Calculations on a neutral Rh-on-Pt antisite in FeRh2Pt (space group P4/mmm) (32-atom cell, from the pure elements) with BEEF-vdW (remark: doubtful: it includes the strain energy of another functional's geometry) yield a formation energy of 0.2 eV.